DFT results

Compound; Space group; System; Method; Remark; Log10 of the vacancies per host atom needed to trap half of the Cl (100 °C); Log10 of the vacancies per host atom needed to trap half of the Cl (400 °C); Log10 of the vacancies per host atom needed to trap half of the Cl (800 °C)
platinum dialuminide; Fm-3m, #225; Cl bound to the Al vacancy; r²SCAN+rVV10 on rescaled r²SCAN geometries; "not checked against measurements; the lowest interstitial has a host atom off its site, which may take a high barrier to reach; in the undisturbed crystal it would dissolve less, bind to vacancies much more strongly and perhaps move faster"; -8.7; -4.6; -2.8